K2NiF4-type Ba2SnO4, [001] axis strained uniaxially by +1.6% by DFT (PBEsol) (remark: doubtful) → hole eff. mass (directional harmonic avg.) 1.759 m0
HfNiGe (F-43m) by DFT-LDA → hole eff. mass (directional harmonic avg.) 0.546 m0, G_VRH 95.45 GPa, Hill Young's modulus EH 241.4 GPa, C11 294.0 GPa, C12 109.3 GPa